DFT results

We ran HSE06 on BiCl6Ga (#148) and found that its C33 is 55.54 GPa, its C44 is 26.18 GPa, its ν (Hill average) is 0.210, its aggregate compressional wave velocity V_P is 3.431 km/s, its polycrystalline transverse sound velocity is 2.079 km/s and its Debye temperature (elastic) is 232.3 K.
We ran BEEF-vdW on FeGe2Mn (#123) (P4/mmm chemical order, 67% hetero-pairs) and found that its magnetic moment per atom is 0.2 μB/atom.
When TiNb3Se8 (P-3m1) is calculated with r2SCAN+D3(BJ), the near-Fermi-level density of states (DOS, window half-width ≈ 0.4 eV) is 0.522 states/eV per atom.
When MgSr2Te3 (#164) (P3m1 chemical order, 17% hetero-pairs) is calculated with AM05 (remark: doubtful: it includes the strain energy of another functional's geometry), the energy relative to the P-3m1 ordering with 33% unlike pairs is 4.026 meV per atom.